{"formula": "MgZnHg₂Te₄", "sg": "I4̄, no. 82", "xc": "PBE0@PBE", "calculated Eg [eV]": 1.9}
{"formula": "AlTaO₄ (aluminum tantalate)", "sg": "I4₁md, no. 109", "case": "(1 1 0) facet, 9.2 Å thick film", "xc": "LAK", "calculated Eg [eV]": 3.7}
{"formula": "In2GaAsP2", "sg": "Cc", "xc": "LDA", "calculated Eg [eV]": 0.3}
{"formula": "Mg₂AsCl (112̄0)", "sg": "R3m, no. 160", "case": "4.4 Å thick film", "xc": "RPBE", "calculated Eg [eV]": 1.9}